DFT results

r2SCAN ΔSCF on r2SCAN+rVV10 geometries run on clean Mo(110), C atom (bonded to 2 H, O and C) of intact adsorbed EtOH, adsorbate coverage of 0.89 per nm² finished: C 1s core-level binding energy (CLBE, Fermi-level reference, aligned to one measured peak) = 286.77 eV
PBEsol on rescaled r2SCAN geometries run on intermetallic CuAl2 (I4/mcm, No. 140), N_i–N_i defect pair, θ phase, 96-site supercell, N–N distance 4.37 Å, no common host neighbours, each N coordinated by 4 Al (remark: not checked against measurements) finished: pair binding energy (positive when binding is favorable) = -0.025 eV